First-principles data

Formula  Space group  Method  Remark  Maximum zone-center phonon frequency (no LO-TO splitting) [cm⁻¹]
Sc2SbTe  P4/mmm  PET-OMAD-S (machine-learned potential)  without LO-TO splitting  230
Ba3Sr2Pt  Immm  SevenNet-l3i5 (machine-learned potential)  without LO-TO splitting  111